DFT results

According to DFT-PBEsol, InNaSe2 in R3m has a lowest zone-center optical phonon frequency (negative if imaginary) of 92.48 cm⁻¹, a direction-averaged lattice contribution to the thermal conductivity at room temperature of 1.790 W/m-K, a lattice thermal conductivity perpendicular to the c axis at room temperature of 2.198 W/m-K, a c-axis phonon thermal conductivity κ_ph at room temperature of 0.975 W/m-K and an average κ_L at room temperature (isotopically pure) of 1.797 W/m-K.

According to DFT (r2SCAN), GeHf2C3 in P3m1 has a lowest zone-center optical phonon frequency (negative if imaginary) of 37.84 cm⁻¹.

According to DFT (r2SCAN), Al4As2PSb in I-4 has a lowest zone-center optical phonon frequency (negative if imaginary) of 101.4 cm⁻¹.

At the hybrid DFT (HSE06) level, Ca2SrBaGe2 in Pmn2_1 shows a lowest zone-center optical phonon frequency (negative if imaginary) of 58.40 cm⁻¹.

At the DFT-PBEsol level, Zn2Cu3Sr in P6/mmm shows a lowest zone-center optical phonon frequency (negative if imaginary) of 45.87 cm⁻¹, a phonon-limited in-plane resistivity ρ_ab at room temperature of 11.59 uOhm cm, a phonon resistivity ρ_ph parallel to c at room temperature of 5.446 uOhm cm, an electron-phonon mass enhancement parameter λ of 0.308 and an electron mean free path λ (300 K) of 12.93 nm.

According to DFT-PBEsol, Ga2AuPt3Mg4 in C2 (+3% biaxial strain in the (001) plane, other dimensions held) has a lowest zone-center optical phonon frequency (negative if imaginary) of 53.64 cm⁻¹.

At the hybrid DFT (HSE06) level, Cu4SrP2 in R-3m shows a lowest zone-center optical phonon frequency (negative if imaginary) of 72.30 cm⁻¹.

At the DFT-PBEsol level, AlGaAg2Se4 in I-42m shows a lowest zone-center optical phonon frequency (negative if imaginary) of 39.50 cm⁻¹.

According to Tersoff (force field), Ge5Si3 in Cm (-1% biaxial strain in the (010) plane) has a lowest zone-center optical phonon frequency (negative if imaginary) of 119.7 cm⁻¹.

According to hybrid DFT (HSE06), CuZr2Hf in P4/mmm (-0.8% biaxial strain in the (001) plane) has a lowest zone-center optical phonon frequency (negative if imaginary) of 99.11 cm⁻¹.

According to AM05, CMo2 in P-3m1 has a lowest zone-center optical phonon frequency (negative if imaginary) of 203.8 cm⁻¹.

According to EAM (force field), NiCuMoTi3 in I4/mmm (+2% biaxial strain in the (110) plane, other dimensions held) has a lowest zone-center optical phonon frequency (negative if imaginary) of 71.46 cm⁻¹.